Within rev-vdW-DF2, atomic Cu adsorbed on Al/Cu-terminated θ-CuAl2(101) is found to have a net atoms-in-molecules (AIM) charge of the adsorbate of -0.99 e, a work-function difference between the surface with and without the adsorbate, one adsorbate per 1.41 nm² of 0.00 eV and a highest harmonic wavenumber of the adsorbate of 162 cm⁻¹. C2H5 on F-precovered Rh(111) (9.9 F/nm²) (in-plane cell area 1.01 nm²) was studied in rev-vdW-DF2, where its net atoms-in-molecules (AIM) charge of the adsorbate equals 0.30 e, its adsorption-induced work function change equals -0.67 eV and its highest harmonic wavenumber of the adsorbate equals 3087 cm⁻¹. Within rev-vdW-DF2, H2 on CH2CHCHCH2/Mo(110) at a precoverage of 1.8 CH2CHCHCH2/nm² (in-plane cell area 1.12 nm²) (remark: the layer has a lower arrangement that the search missed) is found to have a net atoms-in-molecules (AIM) charge of the adsorbate of -0.19 e, an adsorption-induced work function change of -0.06 eV and a highest harmonic wavenumber of the adsorbate of 2357 cm⁻¹. CH3NCH2 on Si-precovered (17.7 nm⁻²), Si-terminated Mo3Si(110) (in-plane cell area 1.35 nm²) was studied in rev-vdW-DF2 (remark: the search may have missed a lower arrangement of the layer), where its net atoms-in-molecules (AIM) charge of the adsorbate equals -1.33 e, its adsorption-induced work function change equals -0.34 eV and its highest harmonic wavenumber of the adsorbate equals 3001 cm⁻¹. Within rev-vdW-DF2, Ni(CO)4 on N(CH3)2-covered, Si-terminated NiSi2(111) (N(CH3)2 coverage 2.6 nm⁻²) (in-plane cell area 1.15 nm²) (remark: an adsorbed state may be short-lived) is found to have a net atoms-in-molecules (AIM) charge of the adsorbate of -0.06 e, an adsorption-induced work function change of 0.15 eV and a highest harmonic wavenumber of the adsorbate of 2095 cm⁻¹. Cl adatom on Si-terminated IrSi(011) (b < a < c setting) with 2.5 CH2CHCH2 nm⁻² preadsorbed (in-plane cell area 1.57 nm²) was studied in rev-vdW-DF2, where its net atoms-in-molecules (AIM) charge of the adsorbate equals -0.74 e, its adsorption-induced work function change equals 0.31 eV and its highest harmonic wavenumber of the adsorbate equals 300 cm⁻¹. CCCHCC on Al/Ru-terminated RuAl(110) was studied in rev-vdW-DF2, where its net atoms-in-molecules (AIM) charge of the adsorbate equals -2.47 e, its work-function difference between the surface with and without the adsorbate, one adsorbate per 1.01 nm² equals -0.03 eV and its highest harmonic wavenumber of the adsorbate equals 3028 cm⁻¹. SiH3 adsorbed on Ru/Si-terminated CsCl-type RuSi(110) precovered with 2.1 tmm per nm² (0.97 nm² cell, tmm: trimethylenemethane) was studied in rev-vdW-DF2, where its net atoms-in-molecules (AIM) charge of the adsorbate equals 0.05 e, its adsorption-induced work function change equals 0.00 eV and its highest harmonic wavenumber of the adsorbate equals 2082 cm⁻¹. Within rev-vdW-DF2, CH2C(O)CHC(CH2)O adsorbed on the Ir (100) facet is found to have a net atoms-in-molecules (AIM) charge of the adsorbate of -0.87 e, a work-function difference between the surface with and without the adsorbate, one adsorbate per 1.19 nm² of -0.88 eV and a highest harmonic wavenumber of the adsorbate of 3083 cm⁻¹. atomic hydrogen adsorbed on ruthenium (10-15) with oxygen preadsorbed at 3.0 atoms/nm² (in-plane cell area 1.35 nm²) was studied in rev-vdW-DF2, where its net atoms-in-molecules (AIM) charge of the adsorbate equals -0.23 e, its adsorption-induced work function change equals 0.07 eV and its highest harmonic wavenumber of the adsorbate equals 1382 cm⁻¹. triethylaluminium adsorbed on bare copper (100) (associative (non-dissociative) adsorption at 0.99 nm⁻²) was studied in r2SCAN+rVV10, where its net QTAIM charge of the adsorbate equals 0.12 e and its work function change upon adsorption equals -0.60 eV. Within rev-vdW-DF2, H2 adsorbed on Al/Rh-terminated RhAl(110) precovered with 4.9 I per nm² (1.01 nm² cell) is found to have a net atoms-in-molecules (AIM) charge of the adsorbate of -0.01 e, an adsorption-induced work function change of 0.03 eV and a highest harmonic wavenumber of the adsorbate of 2409 cm⁻¹. Within rev-vdW-DF2, WO2Cl2 adsorbed on (112)-oriented, Si-terminated tetragonal WSi2 after prior adsorption of 7.2 H atoms/nm² (in-plane cell area 1.24 nm²) (remark: the layer rearranges into a higher form than its reference, and a lower one may exist) is found to have a net atoms-in-molecules (AIM) charge of the adsorbate of -1.87 e, an adsorption-induced work function change of 0.21 eV and a highest harmonic wavenumber of the adsorbate of 644 cm⁻¹. Within rev-vdW-DF2, CH3 on CO-covered, Si-terminated CoSi2(111) (CO coverage 3.6 nm⁻²) (in-plane cell area 1.12 nm²) is found to have a net atoms-in-molecules (AIM) charge of the adsorbate of -0.60 e, an adsorption-induced work function change of -0.08 eV and a highest harmonic wavenumber of the adsorbate of 3027 cm⁻¹. Within r2SCAN+rVV10, SiH2(NEt2)2 adsorbed on Ge(100)-(2×1), with one H on each dimer atom (coverage 0.39 per nm², intact) is found to have a net QTAIM charge of the adsorbate of -0.02 e and a vacuum energy level shift on adsorption of -0.18 eV. Within rev-vdW-DF2, AlCl3 on Al/Ni-terminated NiAl(110) + 1.2 iPr-amd/nm² precoverage (1.64 nm² cell, iPr-amd: N,N'-diisopropylacetamidinate) is found to have a net atoms-in-molecules (AIM) charge of the adsorbate of -0.35 e, an adsorption-induced work function change of 0.50 eV and a highest harmonic wavenumber of the adsorbate of 452 cm⁻¹. Within r2SCAN+rVV10, NH2 on the bare dimer-reconstructed (100) surface of diamond, (2×1) with symmetric dimers (associative (non-dissociative) adsorption at 0.99 nm⁻²) is found to have a net QTAIM charge of the adsorbate of -0.31 e, a vacuum energy level shift on adsorption of -0.41 eV and a magnitude of the net Hirshfeld spin moment on the adsorbate of 0.04 μB. Within rev-vdW-DF2, Al(CH3)2 on Al/Ir-terminated IrAl(110) at an initial Al adatom coverage of 3.9 × 10¹⁴ cm⁻² (in-plane cell area 1.02 nm²) is found to have a net atoms-in-molecules (AIM) charge of the adsorbate of 0.53 e, an adsorption-induced work function change of 0.27 eV and a highest harmonic wavenumber of the adsorbate of 2981 cm⁻¹. TMGa adsorbed on the clean Au(111) surface (associative (non-dissociative) adsorption at 0.86 nm⁻²) was studied in r2SCAN+rVV10 (remark: the real surface's reconstruction is left out; at best metastable, as a reacted form is lower in r2SCAN+rVV10), where its net QTAIM charge of the adsorbate equals 0.01 e and its work function change upon adsorption equals -0.23 eV. SiH4 adsorbed on (112)-oriented, Si-terminated tetragonal MoSi2 after prior adsorption of 4.8 Cl atoms/nm² (in-plane cell area 1.24 nm²) was studied in rev-vdW-DF2, where its net atoms-in-molecules (AIM) charge of the adsorbate equals 0.01 e, its adsorption-induced work function change equals -0.03 eV and its highest harmonic wavenumber of the adsorbate equals 2187 cm⁻¹. Si2H6 adsorbed on Ni/Si-terminated NiSi(111) precovered with 8.6 CO per nm² (1.16 nm² cell) was studied in rev-vdW-DF2 (remark: the surface itself rearranges), where its net atoms-in-molecules (AIM) charge of the adsorbate equals 0.04 e, its adsorption-induced work function change equals -0.12 eV and its highest harmonic wavenumber of the adsorbate equals 2183 cm⁻¹. F2-adsorbed hydroxylated bixbyite In2O3 (111) surface, 3.4 bridging OH groups/nm² (associative (non-dissociative) adsorption at 0.56 nm⁻²) was studied in r2SCAN+rVV10 (remark: partly dissociated, with a bond stretched by over 18%; at best metastable, as a reacted form is lower in r2SCAN+rVV10), where its net QTAIM charge of the adsorbate equals -0.55 e and its vacuum energy level shift on adsorption equals 0.61 eV. Ta(CH3) on the Al-terminated (110) surface of Al3Ta precovered with 17.9 Ta/nm² (in-plane cell area 1.4 nm²) was studied in rev-vdW-DF2 (remark: the surface itself rearranges; the layer rearranges into a lower form than its reference), where its net atoms-in-molecules (AIM) charge of the adsorbate equals -0.29 e, its adsorption-induced work function change equals -0.10 eV and its highest harmonic wavenumber of the adsorbate equals 2948 cm⁻¹. HBr on GaAs(100)-(2×2) capped by As-S mixed dimers (associative (non-dissociative) adsorption at 0.78 nm⁻²) was studied in r2SCAN+rVV10, where its net QTAIM charge of the adsorbate equals -0.06 e and its vacuum energy level shift on adsorption equals 0.08 eV. SiMe3Cl adsorbed on bare tetragonal SrTiO3(001), SrO-ended (associative (non-dissociative) adsorption at 0.83 nm⁻²) was studied in r2SCAN+rVV10 (remark: the real surface's reconstruction is left out; at best metastable, as a reacted form is lower in r2SCAN+rVV10), where its net QTAIM charge of the adsorbate equals -0.07 e and its vacuum energy level shift on adsorption equals -0.10 eV. Within r2SCAN+rVV10, CF4 on fluorinated r-SnO2(110) with terminal and bridging F densities of 4.7 and 4.7 nm⁻² (associative (non-dissociative) adsorption at 0.78 nm⁻²) is found to have a net QTAIM charge of the adsorbate of 0.00 e and a vacuum energy level shift on adsorption of -0.07 eV. CH2CCH adsorbed on the Al/Cu-terminated (001) surface of η2-CuAl, indexed with b < c < a was studied in rev-vdW-DF2, where its net atoms-in-molecules (AIM) charge of the adsorbate equals -1.98 e, its work-function difference between the surface with and without the adsorbate, one adsorbate per 1.23 nm² equals 0.06 eV and its highest harmonic wavenumber of the adsorbate equals 3029 cm⁻¹. Within rev-vdW-DF2, AlH(CH3)* on Al/Co-terminated CoAl(110) precovered with 6.6 CO/nm² (in-plane cell area 0.91 nm²) is found to have a net atoms-in-molecules (AIM) charge of the adsorbate of 0.74 e, an adsorption-induced work function change of -0.37 eV and a highest harmonic wavenumber of the adsorbate of 3029 cm⁻¹. Within rev-vdW-DF2, SiHCl3 adsorbed on Ni-terminated δ-Ni2Si(100) (axes b < a < c) precovered with 22.9 Ni per nm² (in-plane cell area 1.05 nm²) (remark: an adsorbed state may be short-lived; it may split as it lands) is found to have a net atoms-in-molecules (AIM) charge of the adsorbate of 0.00 e, an adsorption-induced work function change of -0.53 eV and a highest harmonic wavenumber of the adsorbate of 2179 cm⁻¹. GaN(0001) with three Cl for every four top Ga atoms and adsorbed PH3 (associative (non-dissociative) adsorption at 0.95 nm⁻²) was studied in r2SCAN+rVV10 (remark: the slab has an unscreened polarization field; at best metastable, as a reacted form is lower in r2SCAN+rVV10; a bond of the surface opens), where its net QTAIM charge of the adsorbate equals 0.27 e and its vacuum energy level shift on adsorption equals -0.31 eV. Within rev-vdW-DF2, Al(CH3)2 on CH3CH(CH3)O-covered, Al-terminated Al3Ti(110) (CH3CH(CH3)O coverage 3.6 nm⁻²) (in-plane cell area 1.4 nm²) (remark: the layer rearranges into a higher form than its reference, and a lower one may exist; an adsorbed state may be short-lived) is found to have a net atoms-in-molecules (AIM) charge of the adsorbate of 0.28 e, an adsorption-induced work function change of 0.30 eV and a highest harmonic wavenumber of the adsorbate of 3003 cm⁻¹. the MoCl5 adsorption complex on clean Pd(111) (associative (non-dissociative) adsorption at 0.95 nm⁻²) was studied in r2SCAN+rVV10, where its net QTAIM charge of the adsorbate equals -0.66 e, its work function change upon adsorption equals 0.64 eV and its magnitude of the net Hirshfeld spin moment on the adsorbate equals 1.52 μB.